{"compound": "BiTeSe4", "space_group": "#2", "method": "DFT (LDA)", "density of states within about 0.4 eV of the Fermi level [states/eV per atom]": 0.546}
{"compound": "Sc2C", "space_group": "P-3m1", "system": "W substituting for Sc, 1 in 18", "method": "DFT-r2SCAN", "density of states within about 0.4 eV of the Fermi level [states/eV per atom]": 0.791}
{"compound": "Mg14YSn", "space_group": "#187", "system": "neutral H at an interstitial site, supercell of 32 atoms", "method": "DFT-r2SCAN", "density of states within about 0.4 eV of the Fermi level [states/eV per atom]": 0.448}
{"compound": "Hf2Co3NiSi4", "space_group": "#115", "system": "Mo on the Hf site, 1-in-8 replacement", "method": "DFT-r2SCAN", "density of states within about 0.4 eV of the Fermi level [states/eV per atom]": 0.439, "spin polarisation near the Fermi level [%]": 0.47, "largest spin moment on one atom [μB]": 0.852}
{"compound": "Fe5Sn7", "space_group": "#107", "system": "Al on the Sn site (site 1 of 3), 1-in-21 replacement", "method": "DFT-PBEsol", "density of states within about 0.4 eV of the Fermi level [states/eV per atom]": 0.741, "spin polarisation near the Fermi level [%]": -42.23, "net spin moment of the cell [μB]": 20.67, "largest spin moment on one atom [μB]": 1.906}
{"compound": "AcMoGeO6", "space_group": "#149", "system": "neutral Ge interstitial, supercell of 27 atoms", "method": "DFT-r2SCAN", "remark": "doubtful", "density of states within about 0.4 eV of the Fermi level [states/eV per atom]": 0.128, "spin polarisation near the Fermi level [%]": 28.09, "net spin moment of the cell [μB]": 2.975, "largest spin moment on one atom [μB]": 1.579}
{"compound": "Sr2Ir4SnSb3", "space_group": "#115", "system": "neutral Sb-on-Ir antisite defect (site 3 of 3), supercell of 30 atoms", "method": "DFT-PBEsol", "density of states within about 0.4 eV of the Fermi level [states/eV per atom]": 0.546}
{"compound": "PdCo2NiGe2", "space_group": "#156", "method": "DFT-HSE06", "density of states within about 0.4 eV of the Fermi level [states/eV per atom]": 0.239, "spin polarisation near the Fermi level [%]": -15.51, "largest spin moment on one atom [μB]": 1.849}
{"compound": "IrB3", "space_group": "#194", "method": "mBEEF", "density of states within about 0.4 eV of the Fermi level [states/eV per atom]": 0.396}
{"compound": "B2 NiAl", "space_group": "#221", "system": "Zn on the Al site, with 25% zinc", "method": "WC", "density of states within about 0.4 eV of the Fermi level [states/eV per atom]": 0.495}
{"compound": "PtCoO2", "space_group": "#166", "system": "Ag on the Pt site, with 25% silver", "method": "WC", "density of states within about 0.4 eV of the Fermi level [states/eV per atom]": 0.328}
{"compound": "HfTi5C3", "space_group": "#12", "system": "neutral missing Ti atom (site 3 of 4), supercell of 36 atoms", "method": "DFT-PBEsol", "density of states within about 0.4 eV of the Fermi level [states/eV per atom]": 0.725}
{"compound": "Co7Ga", "space_group": "#225", "system": "Si on the Ga site, 1-in-4 replacement", "method": "DFT-PBEsol", "density of states within about 0.4 eV of the Fermi level [states/eV per atom]": 1.384, "spin polarisation near the Fermi level [%]": -50.87, "largest spin moment on one atom [μB]": 1.519}
{"compound": "Mo2WPt6Cu2Ni", "space_group": "Amm2", "method": "DFT-r2SCAN", "density of states within about 0.4 eV of the Fermi level [states/eV per atom]": 0.777, "energy of mixing from Mo2WPt6Cu3 and Mo2WPt6Ni3 in the Cmmm structure [meV/atom]": 6.499}
{"compound": "Sr6AgIn", "space_group": "#12", "system": "neutral missing Ag atom, supercell of 32 atoms", "method": "r2SCAN+SOC", "density of states within about 0.4 eV of the Fermi level [states/eV per atom]": 0.953}
{"compound": "YIr6Ge3Si", "space_group": "#187", "method": "r2SCAN+D3(BJ)+SOC", "density of states within about 0.4 eV of the Fermi level [states/eV per atom]": 0.344}
{"compound": "Hf2CrIn", "space_group": "#123", "system": "Cd on the In site, 1-in-8 replacement", "method": "r2SCAN+SOC", "density of states within about 0.4 eV of the Fermi level [states/eV per atom]": 0.680}
{"compound": "K2BF6", "space_group": "#8", "method": "rVV10", "density of states within about 0.4 eV of the Fermi level [states/eV per atom]": 0.292}
{"compound": "HfCoNiIn", "space_group": "#216", "method": "HSE12s", "density of states within about 0.4 eV of the Fermi level [states/eV per atom]": 0.184, "spin polarisation near the Fermi level [%]": 44.09, "largest spin moment on one atom [μB]": 1.871}
{"compound": "ordered Fe8In0.5Ga0.5", "space_group": "#12", "method": "DFT-HSE06", "density of states within about 0.4 eV of the Fermi level [states/eV per atom]": 0.383, "spin polarisation near the Fermi level [%]": -43.97, "largest spin moment on one atom [μB]": 2.989}
{"compound": "HfTa5C6", "space_group": "P-3m1", "system": "W substituting for Hf, 1 in 4", "method": "r2SCAN+SOC", "density of states within about 0.4 eV of the Fermi level [states/eV per atom]": 0.289}
{"compound": "ScCu4Al", "space_group": "F-43m", "system": "Sn substituting for Al, 1 in 4", "method": "GAM", "density of states within about 0.4 eV of the Fermi level [states/eV per atom]": 0.304}
{"compound": "MgLaRu2Ge2", "space_group": "#99", "system": "neutral Ge-on-Ru antisite defect, supercell of 24 atoms", "method": "DFT-r2SCAN", "density of states within about 0.4 eV of the Fermi level [states/eV per atom]": 0.445}
{"compound": "Nb3Rh", "space_group": "Pm-3n", "system": "Co substituting for Nb, 1 in 24", "method": "DFT-r2SCAN", "density of states within about 0.4 eV of the Fermi level [states/eV per atom]": 0.864}